WMoO6 (space group Pmc21), sheet, 1 layer / optB86b-vdW (remark: doubtful) / ionization potential: 8.3 eV
ScSbSeTe2 (space group R3m), sheet, 1 layer / vdW-DF-C09 / formation energy: -0.7 eV/atom